First-principles data

## tetragonal O6Sr2TiZr in I4/m
r²SCAN results
electric field gradient V_zz at Sr: -4.63 ×10²¹ V/m²
quadrupole asymmetry parameter for strontium: 0.00
magnitude of C_Q(Sr): 34.2 MHz
highest Sr NQR frequency: 5.69 MHz
electric field gradient V_zz at Zr: 0.30 ×10²¹ V/m²
quadrupole asymmetry parameter for zirconium: 0.00

## CaIr2GaAs in P4/nmm
HSE results
calculated band gap: 0.00 eV